{"formula": "reaction Ru(acac)2(CO)2* → Ru(CH3C(O)CHC(CH2)O)(acac)(CO)2* + H* on Ru(10-15) precovered with 8.9 H per nm²", "case": "1.69 nm² cell, acac: acetylacetonate", "xc": "optB88-vdW//rev-vdW-DF2", "remark": "the same calculation in rev-vdW-DF2 missed its lab check on clean surfaces' barriers; any barrier to entering the layer is left out", "transition-state energy relative to the gas-phase reactant [eV]": -1.65}
{"formula": "reaction MoCp(CO)2(NO)* → Mo(CO)2(NO)* + (Cp)* on Mo(110) precovered with 11.4 O per nm²", "case": "surface cell area 1.75 nm²", "xc": "r2SCAN+rVV10//rev-vdW-DF2", "remark": "the same calculation in rev-vdW-DF2 missed its lab check on clean surfaces' barriers; the layer has a lower arrangement that the search missed; the layer rearranges into a higher form than its reference, and a lower one may exist", "transition-state energy relative to the gas-phase reactant [eV]": -0.01}